First-principles data

At the PBEsol level, SnHg2TeSSe (P21, no. 4) (external pressure of 2 GPa) shows a D$_{calc}$ of 8.801 g/cm^3, an average nearest-neighbor distance of 2.702 angstrom, a shortest S–X distance (X in the first shell) of 2.581 angstrom, a maximum distance from S to its first-shell neighbors of 2.941 angstrom and a (V − V$_{0}$)/V$_{0}$ of -20.84 %. At the r²SCAN+rVV10 level, Ni$_{2}$GeO$_{6}$ (C2/m) shows a D$_{calc}$ of 5.255 g/cm^3, an average nearest-neighbor distance of 1.863 angstrom, an a-axis lattice constant of 11.90 angstrom, a cell parameter along the b axis of 2.807 angstrom, a length of lattice vector c of 5.522 angstrom and a β (conventional cell) of 101.5 deg. According to r²SCAN+D3(BJ)-ATM, B-type Y$_{2}$O$_{3}$ has a calculated E$_{g}$ of 4.6 eV. Measurements on Y2O3 (cubic, Ia-3) find a band gap of 5.6 eV. According to HSE06+BSE, AuAlSe$_{2}$ (P4$_{2}$/m) (at the lattice parameters of AgAlSe$_{2}$) has a n(589 nm) with excitonic effects of 2.498.